Computed values

| formula | space group | functional | density [g/cm³] | energy above the lowest-energy combination of other phases [meV per atom] | cohesive energy [eV per atom] |
|---|---|---|---|---|---|
| Al8 Ga1 In3 P12 | P1 | r²SCAN | 3.20 | 6 | 3.94 |